Calculated properties

formula  space group  system  experiment  functional  remark  result
methylated amorphous SiO2 (a model of SiOCH), with 2.8 Si-CH3 and 1.4 OH per nm²  -  reaction O-H* + SiH3Me → O-SiH2Me* + H2 (SiH3Me = methylsilane), 1.45 nm² cell, gas at 10 Pa  -  transition-state theory on r2SCAN+rVV10  this method missed its lab check on sticking probabilities; one patch of a glass that a learned potential made; the slab may have a lower form  base-10 logarithm of the per-site net rate in s⁻¹ at 150 °C, assuming no competing reactions -13.3; base-10 logarithm of the per-site net rate in s⁻¹ at 250 °C, assuming no competing reactions -10.7; base-10 logarithm of the per-site net rate in s⁻¹ at 350 °C, assuming no competing reactions -8.8; base-10 logarithm of the per-site net rate in s⁻¹ at 450 °C, assuming no competing reactions -7.5
W  Im-3m  interstitial C, most stable site, C next to 6 W, C taken from diamond  -  r2SCAN+rVV10 on rescaled r2SCAN geometries  the same calculation in r2SCAN missed its lab check on heats of solution  heat of solution without zero-point correction 2.06 eV
HfO2 in the tetragonal P42/nmc structure with Al replacing 6.25% of the cations, charge-balanced by vacancies on 1.56% of the O sites  -  polar-phase (111) in-plane lattice, ε_∥ = +3%, this phase in its lowest-energy epitaxial orientation, single quasirandom Hf30Al2O63 supercell  -  r2SCAN+rVV10  the tetragonal cell is distorted, and is tetragonal only on average  CN_eff(Al) 4.6; average first-shell bond length of Al 1.859 Å; CN_eff(Hf) 6.3; average first-shell bond length of Hf 2.121 Å; CN_eff(O) 3.1; average first-shell bond length of O 2.100 Å
Si(100)-2×1:H, with a single H on every dimer atom  -  reaction Si-H* + Hf(MeCp)2Me2 → Si-Hf(MeCp)2Me* + CH4 (Hf(MeCp)2Me2 = dimethylbis(methylcyclopentadienyl)hafnium), 10 Pa gas pressure, 1.18 nm² cell  -  transition-state theory on ωB97M-V//r2SCAN+rVV10  r2SCAN+rVV10 missed its lab check on sticking probabilities  log10 of the rate constant of the reverse reaction in s⁻¹ at 250 °C -8.5; decadic logarithm of the reaction probability per incident molecule at 250 °C -11.7
gas-phase reaction ZrH4 + NH3 → ZrH3(NH2) + H2  -  -  -  transition-state theory on PBE0-D3(BJ)  not checked against measurements; the reactants first form a complex; the barrier from the reactants' complex may be much higher  log10 of the pseudo-first-order rate constant in s⁻¹ at 100 Pa of co-reactant and 400 °C 6.9
kotulskite (PdTe)  P63/mmc  -  a = 4.152, c = 5.672 Å (NiAs type, 298 K)  r2SCAN meta-GGA  -  cell parameter a 4.182 Å; lattice parameter c 5.740 Å
diamond-cubic Ge  Fd-3m  interstitial H, net spin 0 μB at charge +1 and 1 μB at charge 0  -  DD-r2SCAN  one charge is never the lowest (negative U); depends on the cell's size; such values missed their lab check  vertical PL energy, conduction band electron captured by the defect at q = +1 0.11 eV; vertical photoionisation energy for electron release from charge state 0 0.14 eV; E_em for hole capture at q = 0 (vertical, if radiative) 0.57 eV; vertical optical transition energy for hole ionization at q = +1 0.60 eV
acac_ad + CH3OH_ad → Hacac_ad + CH3O_ad on the (10-15) surface of Ru  -  Hacac: acetylacetone (enol), acac: acetylacetonate  -  RPBE//rev-vdW-DF2  not checked against measurements  reaction energy relative to isolated adsorbed species, without coadsorbate interactions -0.10 eV